With r²SCAN+rVV10 shifted to the HSE06 gap, we obtain for triclinic AgBr6CdNa2 (P1) a calculated onset above band gap of 0.07 eV, an onset of direct absorption at 10 per μm of 1.07 eV, a direct absorption at 589 nm of 19 per μm and an efficiency of an ideal solar cell 0.5 μm thick by direct absorption of 28.6 %.
Calculations on orthorhombic Ni3Rb2S4 (Fmmm) with hybrid DFT (HSE06) yield a calculated least direct gap of 2.60 eV and a calculated band gap with spin-orbit coupling of 2.27 eV.